According to SG4, a substitutional B impurity at the C site (site 1 of 2) in Hf$_4$C$_3$Sb (P6$_3$/mmc, #194) (site fraction 1/18) (remark: doubtful) has a D(E) averaged from about 0.4 eV below to about 0.4 eV above E$_F$ of 0.319 states/eV per atom.